According to r2SCAN+rVV10, a surface Mo atom (bonded to 2 O and 10 Mo, and to O of the adsorbate; 1.1 Å below the adsorbate-free surface's top heavy atom) beside intact adsorbed BuOH on O(2×1)/Mo(110) with threefold-hollow adsorption at θ_O = 0.5 (θ = 0.89 nm⁻²) has a minimum bond distance r_min(Mo–O) of 2.04 Å, a maximum bond distance r_max(Mo–O) of 2.08 Å, a minimum Mo–Mo bond length of 2.59 Å, a longest Mo-Mo bond distance of 3.17 Å and a distance from surface Mo to the bonded O atom of the adsorbate of 2.47 Å.